Calculated properties

Within RPBE, Fe2BSb (P21) is found to have a magnetic moment per atom of 1.0 Bohr magnetons per atom.

Within DFT-PBEsol, hexagonal RhCo3 intermetallic (P-6m2) (+3.6% uniaxial strain along [0001]) is found to have a magnetic moment per atom of 0.0 Bohr magnetons per atom.